First-principles data

amorphous InGaZnO4 cooled from the melt at 3 K/ps, 24 Zn atoms, quenched, defect-free, sample ID 8 by r2SCAN meta-GGA (remark: such values missed their lab check; a learned potential made the glass) => avg. ⁶⁷Zn QCC magnitude (C_Q, all sites) 21.1 MHz, average absolute ⁶⁷Zn NQCC (C_Q) across the 16 sites bonded to 4 O atoms 22.5 MHz, average absolute ⁶⁷Zn NQCC (C_Q) across the 7 sites bonded to 5 O atoms 19.3 MHz
MoSi2 [I4/mmm], Cu-for-Si substitution (Cu_Si) by r2SCAN meta-GGA (remark: not checked against measurements) => E_f − E_f,min for Cu sites, Mo-rich limit bounded by zero native defect formation energy 0.00 eV, E_f − E_f,min for Cu sites, Si-rich limit bounded by zero native defect formation energy 3.24 eV, defect formation energy relative to the lowest-energy Cu site, with chemical potentials halfway between their extremes 0.00 eV